Computed values

compound, case, theory, remark, result
SiICH3* dissociation to SiCH3* + I* over the hexagonal MoSi2(10-11) surface with Si termination, -, harmonic transition-state theory on optB88-vdW//rev-vdW-DF2, the same calculation in rev-vdW-DF2 missed its lab check on barriers, log10 of the forward rate constant in s⁻¹ (200 °C) 9.2; log10 of the forward rate constant in s⁻¹ (300 °C) 9.8; log10 of the forward rate constant in s⁻¹ (400 °C) 10.3
C vacancy in a stack of monoclinic HfO2(001) between TaC(001) electrodes, "4.4 Å inside the electrode from interface 1, at a site bonded to 6 Ta, 7.5×10¹³ per cm²", r²SCAN, one site in one model, "shortest distance across the vacancy, Ta-Ta 3.22 Å"